First-principles data

crystal  symmetry  case  theory  result
ordered Hg0.5Mg0.5S  -  (110)-oriented film, t_film ≈ 11 Å, surface ∥ parent {100}_cubic, outermost Hg → Be  PBEsol  work function Φ 5.2 eV
γ′-Co3Ta  -  Zr substituting for Ta (Zr_Ta), on 1 of 8 sublattice sites  r2SCAN  substitution energy E_sub 0.4 eV
ordered In0.5Al0.5N  I-42d  (110) facet, 6.6 Å thick  PBEsol  surface energy γ 1.9 J m⁻²
CdZnS2  P3m1  -  PBE  volume 23 Å³ per atom